1. NiGeO2 in P1, at 4 GPa: GGA-PBEsol largest O–ligand distance in the first coordination shell 2.120 Å, relative change in volume ΔV/V0 -9.601 %
2. monoclinic Cl in C2/m: HSE06+BSE exciton binding energy (lowest direct state) 3.329 eV, first bright exciton energy EX 3.177 eV
3. rock-salt HgO, under an applied pressure of 12 GPa: r²SCAN unit-cell edge length a 4.757 Å, theoretical density 13.37 g/cm^3, average nearest-neighbor distance 2.378 Å, minimum first-shell coordination distance d_min of Hg 2.378 Å, largest Hg–ligand distance in the first coordination shell 2.378 Å, relative change in volume ΔV/V0 -7.105 % [experimental value: HgO (montroydite, orthorhombic, Pnma) at ambient pressure: density = 11.14 g/cm³]
4. Ga4SnSb2Te in Fmm2, +2.4% biaxial strain in the (001) plane: GGA-PBEsol atomic volume 29.8 Å3/atom
5. tetragonal CaAg2Se4 in I4_1/a, under an applied pressure of 4 GPa: r²SCAN unit-cell edge length a 6.671 Å, c-axis lattice parameter 13.90 Å, theoretical density 6.140 g/cm^3, average nearest-neighbor distance 2.571 Å, minimum first-shell coordination distance d_min of Ag 2.544 Å, largest Ag–ligand distance in the first coordination shell 2.715 Å
6. trigonal CoRhAl in P3m1: GGA-PBEsol bulk modulus 182 GPa
7. rhombohedral BaMnS2O8 in R-3: r²SCAN unit-cell edge length a 4.949 Å, c-axis lattice parameter 22.12 Å, theoretical density 4.081 g/cm^3, average nearest-neighbor distance 1.654 Å
8. monoclinic Si2GeSn in P2/m: r²SCAN unit-cell edge length a 7.068 Å, lattice parameter b 4.076 Å, c-axis lattice parameter 7.109 Å, theoretical density 4.257 g/cm^3, average nearest-neighbor distance 2.458 Å, ∠(a, c) of the conventional cell 109.5 deg
9. rhombohedral Nb3W3Ga2 in R32: CHGNet 0.3.0 (machine-learned potential) atomic volume 16.7 Å3/atom
10. Ta3V7FeAl in P3m1: HSE (remark: doubtful: it includes the strain energy of another functional's geometry) formation energy -0.07 eV atom⁻¹
11. cubic As2Ir2O7 in Fd-3m: MACE-MPA-0 (machine-learned potential) bulk modulus 173 GPa
12. CuGeAsSe in R3m: MACE-MPA-0 (machine-learned potential) lowest optical phonon frequency at Γ (imaginary shown as negative) 59.93 cm-1
13. hexagonal TaNi7 in P-6m2: HSE (remark: doubtful: a missing or small moment may come from starting with too little spin, or none; without LO-TO splitting) top zone-centre optical mode 291 cm-1
14. trigonal TaMo2CN2 in P3m1: PET-OMat-S (machine-learned potential) atomic volume 10.6 Å3/atom
15. hexagonal DyFe3B2 in P6/mmm: PBEsol+DMFT (remark: 4f levels left out) theoretical bandgap energy 0.00 eV
16. tetragonal CoNb6 in I4/mmm, [001] axis strained uniaxially by -0.75%: TASK D(E) averaged from about 0.2 eV below to about 0.2 eV above EF 0.953 states/eV per atom
17. K4Na2SbBi in P-6m2, -2.4% uniaxial strain along [1-100]: PET-MAD-S 1.6 (machine-learned potential) atomic volume 38.3 Å3/atom
18. cubic UCo4Al in F-43m: rVV10 formation energy -0.26 eV atom⁻¹
19. rhombohedral In2Ga3As3Sb2 in R3m, [0001] axis strained uniaxially by -0.75%: GGA-PBEsol theoretical bandgap energy 0.00 eV
20. monoclinic C31H19N3 in Cc, ε_biax = -0.5% in the (001) plane: rVV10 unit-cell edge length a 16.48 Å, lattice parameter b 13.97 Å, c-axis lattice parameter 9.183 Å, theoretical density 1.367 g/cm^3, average nearest-neighbor distance 1.169 Å, minimum first-shell coordination distance d_min of N 1.166 Å
21. monoclinic Cu2AlBS4 in C2: DSH strong optical absorption onset E_onset at 10 μm⁻¹ 4.472 eV, power reflection coefficient at 589 nm 18.59 %, n at 589 nm 2.516, imaginary refractive index (589 nm) 0.000, n at 193 nm 2.501, imaginary refractive index (193 nm) 1.431
22. inverse Heusler Mn2CoAl, [110], [001] shear strain component = +1.8%: GGA-PBEsol (remark: doubtful) maximum spin magnetic moment on a single atom 2.364 μB, E(ε) − E(0) 1.793 meV atom⁻¹, shear stress 2.847 GPa
23. trigonal SnHfMoS6 in P3m1, under an applied pressure of 2 GPa: PBEsol+DMFT max. long-lived d moment (PM state) 0.374 μB, instantaneous d-shell moment (maximum over sites) 1.889 μB, quasi-particle mass in units of the bare band mass 1.345
24. Ga6Al2Se5S3 in P3m1: SOGGA theoretical bandgap energy 1.07 eV